a-SiO₂ with surface OH (rearranged structure) after OH → Cl exchange at 0.7 sites/nm², reaction OH(surface) + HCl(g) → Cl(surface) + H2O(g), simulation cell with a 1.45 nm² cross-section parallel to the surface / r²SCAN+rVV10 (remark: not checked against measurements; one patch of a glass that a learned potential made) / integral reaction energy at this coverage, averaged from zero coverage 0.20 eV
rearranged form of amorphous Si3N4 with NH2 and NH, after replacing 0.9 NH2 per nm² by Cl, reaction NH2(surface) + 1/2 Cl2(g) → Cl(surface) + 1/2 N2(g) + H2(g), 1.16 nm² cell / RPBE//r²SCAN+rVV10 (remark: not checked against measurements; its edge-sharing tetrahedra may be unusually reactive; one patch of a glass that a learned potential made) / integral reaction energy at this coverage, averaged from zero coverage -0.70 eV
a-HfO₂ (initially 6.7 OH/nm²) with 1.7 OH/nm² replaced by Br, reaction OH(surface) + HBr(g) → Br(surface) + H2O(g), simulation cell with a 1.20 nm² cross-section parallel to the surface / r²SCAN+rVV10 (remark: not checked against measurements; a rebuilt layer, which a real surface needn't reach; one patch of a glass that a learned potential made) / integral reaction energy at this coverage, averaged from zero coverage -0.62 eV / mean ΔE_rxn from 0.8 nm⁻² up to this coverage -0.50 eV
initially bare cubic TaN(100), after replacing 7.8 N per nm² by O, reaction N(surface) + 1/2 O2(g) → O(surface) + 1/2 N2(g), simulation cell with a 0.77 nm² cross-section parallel to the surface / RPBE//r²SCAN+rVV10 (remark: not checked against measurements; a rebuilt layer, which a real surface needn't reach; the starting surface has a lower form) / integral reaction energy at this coverage, averaged from zero coverage -2.87 eV
H-passivated Si(111) slab, one H per top Si atom, with 0.9 HCl per square nanometre adsorbed on it, reaction HCl(g) → HCl(surface, split or whole), simulation cell with a 1.15 nm² cross-section parallel to the surface / HSE06//r²SCAN+rVV10 (remark: r2SCAN+rVV10 missed its lab check on metals; a rebuilt layer, which a real surface needn't reach) / integral reaction energy at this coverage, averaged from zero coverage -0.06 eV
initially bare AlN(10-10), after adsorbing 2.2 Cl per nm², reaction Cl(g) → Cl(surface), 0.93 nm² cell / rev-vdW-DF2//r²SCAN+rVV10 (remark: not checked against measurements) / integral reaction energy at this coverage, averaged from zero coverage -3.14 eV
previously adsorbate-free (110) face of rutile-structure TiO₂ in which 2 chlorine atoms take the place of each of 1.7 oxygen atoms per nm², reaction O(surface) + Cl2(g) → 2 Cl(surface) + 1/2 O2(g), simulation cell with a 1.15 nm² cross-section parallel to the surface / RPBE//r²SCAN+rVV10 (remark: not checked against measurements; a rebuilt layer, which a real surface needn't reach; sensitive to the slab's thickness) / integral reaction energy at this coverage, averaged from zero coverage 0.06 eV
4H-SiC(0001), with one H on each top Si atom, after adsorbing 1.0 O per nm², reaction 1/2 O2(g) → O(surface), 0.98 nm² cell / HSE06//r²SCAN+rVV10 (remark: r2SCAN+rVV10 missed its lab check on metals; on the hexagonally stacked one of this polytype's two terraces) / integral reaction energy at this coverage, averaged from zero coverage -3.33 eV